First-principles data

compound; space group; method; compression modulus [GPa]
Ta5WLi4; Cmmm; PBEsol; 72
Zr2InN; No. 160; PBEsol; 143
Mg6HgO7; No. 71; PET-OMAD-S (machine-learned potential); 148
LiCa2SbO; No. 123; PBEsol+D3; 64
PbGe3; C2/m; PET-OMAD-S (machine-learned potential); 49
Ca2CuSi; No. 225; PBEsol; 51
NbSi2C3; I-4m2; PET-OMAD-S (machine-learned potential); 203
ordered CuAl0.5Ga0.5SeTe; No. 5; PBEsol; 63
ScMnFe4; F-43m; MACE-MPA-0 (machine-learned potential); 128
Ca2PdRh; Fm-3m; PET-OMat-S (machine-learned potential); 61
Ti4WCu3; No. 123; MACE-MPA-0 (machine-learned potential); 124
KBC; P-6m2; PBEsol+D3(BJ); 132